Computed values

an isolated pair of neutral Ga and Hg atoms, lowest electronic state found, head-on collision, by centre-of-mass energy / scalar-relativistic PBE0 (remark: not checked against measurements) / distance of closest approach r0 at E = 1 eV: 2.138 angstrom / distance of closest approach r0 at E = 3 eV: 1.941 angstrom / distance of closest approach r0 at E = 10 eV: 1.683 angstrom / distance of closest approach r0 at E = 30 eV: 1.433 angstrom / distance of closest approach r0 at E = 100 eV: 1.161 angstrom / distance of closest approach r0 at E = 300 eV: 0.918 angstrom
Mn + Zn system (two neutral atoms in free space), lowest state found, head-on (180° c.m. scattering), c.m. energies / scalar-relativistic MP2 (remark: not checked against measurements; less sure, as one determinant describes the pair poorly) / distance of closest approach r0 at E = 3 eV: 1.963 angstrom / distance of closest approach r0 at E = 30 eV: 1.270 angstrom
Ge + Cd system (two neutral atoms in free space), lowest state found, head-on (180° c.m. scattering), c.m. energies / scalar-relativistic PBE0 (remark: not checked against measurements) / distance of closest approach r0 at E = 1 eV: 2.035 angstrom / distance of closest approach r0 at E = 3 eV: 1.878 angstrom / distance of closest approach r0 at E = 10 eV: 1.636 angstrom / distance of closest approach r0 at E = 30 eV: 1.387 angstrom / distance of closest approach r0 at E = 100 eV: 1.119 angstrom / distance of closest approach r0 at E = 300 eV: 0.886 angstrom
He + Rb system (two neutral atoms in free space), lowest state found, head-on (180° c.m. scattering), c.m. energies / scalar-relativistic CCSD(T) (remark: not checked against measurements) / distance of closest approach r0 at E = 1000 eV: 0.2452 angstrom / distance of closest approach r0 at E = 3000 eV: 0.1396 angstrom
Al + Ar system (two neutral atoms in free space), lowest state found, head-on (180° c.m. scattering), c.m. energies / scalar-relativistic LDA (remark: not checked against measurements) / distance of closest approach r0 at E = 1000 eV: 0.4188 angstrom / distance of closest approach r0 at E = 3000 eV: 0.2541 angstrom
an isolated pair of neutral Ni and Os atoms, lowest electronic state found, head-on collision, by centre-of-mass energy / scalar-relativistic PBE0 (remark: not checked against measurements; lacks spin-orbit coupling, which matters here) / distance of closest approach r0 at E = 1 eV: 1.735 angstrom / distance of closest approach r0 at E = 3 eV: 1.655 angstrom / distance of closest approach r0 at E = 10 eV: 1.498 angstrom / distance of closest approach r0 at E = 30 eV: 1.298 angstrom / distance of closest approach r0 at E = 100 eV: 1.066 angstrom
Zr + Ag system (two neutral atoms in free space), lowest state found, head-on (180° c.m. scattering), c.m. energies / scalar-relativistic ωB97M-V (remark: not checked against measurements) / distance of closest approach r0 at E = 1 eV: 2.090 angstrom / distance of closest approach r0 at E = 3 eV: 1.940 angstrom / distance of closest approach r0 at E = 10 eV: 1.691 angstrom / distance of closest approach r0 at E = 30 eV: 1.434 angstrom / distance of closest approach r0 at E = 100 eV: 1.154 angstrom / distance of closest approach r0 at E = 300 eV: 0.919 angstrom
Cl + Fe system (two neutral atoms in free space), lowest state found, head-on (180° c.m. scattering), c.m. energies / scalar-relativistic MP2 (remark: not checked against measurements) / distance of closest approach r0 at E = 3 eV: 1.496 angstrom / distance of closest approach r0 at E = 10 eV: 1.347 angstrom / distance of closest approach r0 at E = 30 eV: 1.143 angstrom / distance of closest approach r0 at E = 100 eV: 0.885 angstrom / distance of closest approach r0 at E = 300 eV: 0.689 angstrom / distance of closest approach r0 at E = 1000 eV: 0.475 angstrom
Be + Te system (two neutral atoms in free space), lowest state found, head-on (180° c.m. scattering), c.m. energies / scalar-relativistic CCSD(T) (remark: not checked against measurements) / distance of closest approach r0 at E = 1 eV: 1.627 angstrom / distance of closest approach r0 at E = 3 eV: 1.537 angstrom / distance of closest approach r0 at E = 10 eV: 1.352 angstrom / distance of closest approach r0 at E = 30 eV: 1.102 angstrom / distance of closest approach r0 at E = 100 eV: 0.811 angstrom / distance of closest approach r0 at E = 300 eV: 0.589 angstrom
Ga + Rb system (two neutral atoms in free space), lowest state found, head-on (180° c.m. scattering), c.m. energies / scalar-relativistic LDA (remark: not checked against measurements) / distance of closest approach r0 at E = 1000 eV: 0.606 angstrom / distance of closest approach r0 at E = 3000 eV: 0.4218 angstrom
Mn + Cs system (two neutral atoms in free space), lowest state found, head-on (180° c.m. scattering), c.m. energies / scalar-relativistic Hartree-Fock (remark: not checked against measurements) / distance of closest approach r0 at E = 1000 eV: 0.623 angstrom / distance of closest approach r0 at E = 3000 eV: 0.4457 angstrom
Ar + I system (two neutral atoms in free space), lowest state found, head-on (180° c.m. scattering), c.m. energies / scalar-relativistic r²SCAN (remark: not checked against measurements) / distance of closest approach r0 at E = 1 eV: 2.483 angstrom / distance of closest approach r0 at E = 3 eV: 2.180 angstrom / distance of closest approach r0 at E = 10 eV: 1.822 angstrom / distance of closest approach r0 at E = 30 eV: 1.491 angstrom / distance of closest approach r0 at E = 100 eV: 1.161 angstrom / distance of closest approach r0 at E = 300 eV: 0.862 angstrom
Mo + La system (two neutral atoms in free space), lowest state found, head-on (180° c.m. scattering), c.m. energies / scalar-relativistic CCSD(T) (remark: not checked against measurements) / distance of closest approach r0 at E = 3000 eV: 0.514 angstrom
He + Cd system (two neutral atoms in free space), lowest state found, head-on (180° c.m. scattering), c.m. energies / scalar-relativistic CCSD(T) (remark: not checked against measurements) / distance of closest approach r0 at E = 1 eV: 1.954 angstrom / distance of closest approach r0 at E = 3 eV: 1.559 angstrom / distance of closest approach r0 at E = 10 eV: 1.200 angstrom / distance of closest approach r0 at E = 30 eV: 0.925 angstrom / distance of closest approach r0 at E = 100 eV: 0.649 angstrom / distance of closest approach r0 at E = 300 eV: 0.4484 angstrom
Mg + Pt system (two neutral atoms in free space), lowest state found, head-on (180° c.m. scattering), c.m. energies / scalar-relativistic CCSD(T) (remark: not checked against measurements) / distance of closest approach r0 at E = 300 eV: 0.784 angstrom
Mn + Co system (two neutral atoms in free space), lowest state found, head-on (180° c.m. scattering), c.m. energies / scalar-relativistic MP2 (remark: not checked against measurements; far from CCSD(T), as second order isn't enough) / distance of closest approach r0 at E = 10 eV: 1.233 angstrom / distance of closest approach r0 at E = 30 eV: 1.095 angstrom